Calculated properties

r²SCAN+rVV10 run on clean Si(111)-2×2 with adatoms, band of the Si-Si stretch of SiH2 bonded to Cl and Si (mixed with the motion of the slab's own bonds; one mode per cell) at the reacting site after the step SiH2Cl2(g) → SiH2Cl* + Cl* (at an adatom and the nearest rest atom (bare Si and bare Si)), computational cell 1.5 nm² in area (remark: the product may have lower forms) finished: band position (harmonic approximation) = 446 cm^-1, harmonic frequency ω of the deuterated analog (D for H) = 437 cm^-1
DFT (r2SCAN) run on α-quartz SiO2 in P3221, F–Zr defect pair (F_O–Zr_Si), charge +1, C1 symmetry, local vibrational mode: the only one, mainly a stretch of Si-F, in a phonon gap (remark: its lab check passed, but had no case like this) finished: harmonic wavenumber ν̃ = 933 cm^-1
rev-vdW-DF2 run on β-Si3N4(0001) surface terminated with 6.0 NH2 and 6.0 NH per nm², band of the rock of CH3 bonded to C (mixed with the C-C stretch of CH2 bonded to C and Si; skeletal bend at Si bonded to C, two Cl and N; the higher in wavenumber of 2 such; one mode per cell) at the reacting site after the step N-H* + Si(nPr)Cl3 → N-Si(nPr)Cl2* + HCl, computational cell 1.5 nm² in area (remark: such values missed their lab check in r2SCAN+rVV10; the product may have lower forms) finished: band position (harmonic approximation) = 1061 cm^-1